We ran PET-OMat-S (machine-learned potential) on In2Au4SbAs (I4/mmm) (remark: without LO-TO splitting) and found that its maximum zone-center phonon frequency (no LO-TO splitting) is 139 1/cm.
When CePt (Pm-3m) is calculated with DFT-PBEsol, the bulk modulus B0 is 110 GPa.
We ran DFT-r2SCAN on Y4CGa2 (I4/mmm) and found that its volumetric mass density is 4.995 g cm⁻³, its average nearest-neighbor distance is 2.568 Å, its unit-cell parameter a is 4.885 Å, its unit-cell edge length c is 14.13 Å and its mean distance d_avg of the 9 nearest atoms from the Ga site is 3.214 Å.
When orthorhombic Pd3Au3In2 (Pmmm) is calculated with DFT-PBEsol, the bulk modulus B0 is 161 GPa.